DFT results

Al2Cu2SSe3 [C2, No. 5], (20-1) slab, Cu-terminated, with S beneath and, on the other side, Se-terminated, with Al beneath | r²SCAN | average surface energy: 0.53 J/m² | average of the principal surface stresses (mean of both faces, tension positive): -0.2 N/m
As4Ba3Zn2 [C2/m, No. 12], (11-2) slab, Zn-terminated, with As beneath | r2SCAN+rVV10 | surface energy per unit area: 0.66 J/m²
Sb2Se3 [C2/m, No. 12], substitutional N impurity at the Se site, Wyckoff position 4i (0.12, 0, 0.96), at the chemical potential limit that most favours the defect | r2SCAN+rVV10 with HSE06 band edges | charge-state 0 formation energy (EF at the VB maximum): 2.87 eV | charge-state -1 formation energy (EF at the VB maximum): 2.87 eV
O8SiZr3 [I-42m, No. 121], missing O atom, Wyck. 8i, x/a = 0.2, y/b = 0.2, z/c = 0.42 | HSE06 | transition level ε(+2/0) measured from the VBM: 4.06 eV | transition level ε(+2/0) measured down from the CBM: 1.59 eV | transition level ε(0/-1) measured from the VBM: 5.13 eV | transition level ε(0/-1) measured down from the CBM: 0.52 eV
In5La3 [Cmcm, No. 63], (110) slab, terminated by a half-occupied layer of In, with La beneath | r²SCAN | surface energy per unit area: 0.90 J/m²
Cu2MgSiTe4 [I-42m, No. 121], Mg on the Si site, in the growth limit that most favours this defect | r2SCAN+rVV10 with HSE06 band edges | E_form (EF at midgap): 0.93 eV
monoclinic HfO2, In-Ba pair (In_Hf–Ba_Hf) | HSE06 | metastable transition level ε(-2/-3) measured from the VBM: 2.07 eV | metastable transition level ε(-2/-3) measured down from the CBM: 3.61 eV
CuF3Na [P2_1/c, No. 14], (001) slab, Na-terminated, with F beneath, from the bulk band edges | r²SCAN | ionization potential (IP): 5.07 eV